[GGA-PBEsol] monoclinic LiCrGe2O6 (P2_1/c, monoclinic): G (polycrystalline average) = 56.0 GPa, isotropic modulus of elasticity E = 143 GPa, Poisson coefficient ν in the isotropic approximation = 0.276, second-order elastic constant C11 = 190 GPa, second-order elastic constant C12 = 87.2 GPa, second-order elastic constant C13 = 73.0 GPa
[HSE06+D3] NaCl-type potassium bromide: G (polycrystalline average) = 9.21 GPa, isotropic modulus of elasticity E = 23.6 GPa, Poisson coefficient ν in the isotropic approximation = 0.282, second-order elastic constant C11 = 46.6 GPa, second-order elastic constant C12 = 3.8 GPa, second-order elastic constant C13 = 3.8 GPa [measured: shear modulus 7.86 GPa (NaCl structure, polycrystal, 298 K, Voigt-Reuss-Hill average of single-crystal constants, from single-crystal elastic constants), Young's modulus 26.9 GPa (cubic, single crystal), Poisson's ratio 0.3 (rocksalt), C11 34.5 GPa (NaCl type, single crystal, 298 K), C12 5.8 GPa (cubic, single crystal, 298 K)]